Within r²SCAN, monoclinic Na2MgZrSe4 [P2/m] (+1% biaxial strain in the (010) plane) is found to have a lowest ω_opt(Γ) (< 0 if imaginary) of 60.46 1/cm.